{"compound": "H_i near the SiO2/Si-strained Si0.5Ge0.5(001) interface", "system": "z = 5.4 Å into a-SiO2 (z = 0 at interface 1), nearest bonded atoms 1 O at q = +1 and 1 Si at q = -1", "method": "TASK", "remark": "one site in one model; a metastable level in HSE06; its depth differs with its charge; the same calculation in HSE06 missed its lab check", "transition level above valence band of Si0.5Ge0.5 (+1/0) [eV]": 0.26}